DFT results

uncovered (110) face of molybdenum, surface Mo atom (bonded to 10 Mo, and to N of the adsorbate; 0.1 Å above the adsorbate-free surface's top heavy atom) beside intact adsorbed BuNH2, surface coverage 0.89 nm⁻² by r2SCAN ΔSCF on r2SCAN+rVV10 geometries (remark: its lab check passed, but had no case like this) => Fermi-referenced Mo 3d5/2 XPS binding energy calibrated to a single measured peak 227.84 eV, Mo 3d5/2 CLS relative to the substrate component -0.05 eV, initial-state term of ΔEB(Mo 3d5/2) relative to the substrate line 0.10 eV, relaxation contribution to the Mo 3d5/2 chemical shift with respect to the substrate peak -0.15 eV